With r2SCAN, we obtain for Mg2Zr2Li (space group I4/mmm) an electronic DOS in a window of about ±0.2 eV centered on the Fermi energy of 0.922 states/eV per atom.
Calculations on orthorhombic C2 Ge2 Pb3 Sn1 (space group Pmm2) (under biaxial strain of +1.6% in the (001) plane) with PBEsol yield an electronic DOS in a window of about ±0.2 eV centered on the Fermi energy of 0.286 states/eV per atom, an E(ε) − E(0) of 3.293 meV per atom and an average of the two in-plane principal stresses (tension taken as positive) of 1.355 GPa.
With optB88-vdW, we obtain for antiperovskite Ni3ZnC an electronic DOS in a window of about ±0.2 eV centered on the Fermi energy of 0.959 states/eV per atom.
Calculations on Ti3Cu4Sn2 (space group P-62m) with r2SCAN yield an electronic DOS in a window of about ±0.2 eV centered on the Fermi energy of 0.537 states/eV per atom.